With CCSD(T)//PBE0-D3(BJ), we obtain for the gas-phase reaction TiCl3I → TiCl3 + I a bond dissociation enthalpy, ΔH_298 of 235.6 kJ/mol.
With PBE0-D3(BJ), we obtain for the gas-phase reaction GeMe3(NEtMe) → GeMe3 + NEtMe (remark: not checked against measurements) a bond dissociation enthalpy, ΔH_298 of 297.3 kJ/mol and a reaction entropy change at 298 K, 1 bar of 192 J/(mol K).
Calculations on the gas-phase reaction SnH2Cl2 → SnHCl2 + H with r2SCAN-D4//PBE0-D3(BJ) yield a bond dissociation enthalpy, ΔH_298 of 285.5 kJ/mol.
Calculations on the gas-phase reaction W(CO)5(NMe3) → W(CO)5 + NMe3 with CCSD(T)//PBE0-D3(BJ) yield a bond dissociation enthalpy, ΔH_298 of 157.7 kJ/mol.